First-principles data

formula, system, functional, remark, activation barrier from the adsorbed reactant [eV]
bond-breaking step MoO2Cl2* → MoOCl2* + oxygen adatom on molybdenum (321) with a preadsorbed CH3 density of 7.2 nm⁻², 1.11 nm² of surface per periodic cell, rev-vdW-DF2, "this method missed its lab check on clean surfaces' barriers; the layer rearranges into a higher form than its reference, and a lower one may exist; the saddle has no imaginary mode on a rigid slab; the search may have missed a lower arrangement of the layer", 0.42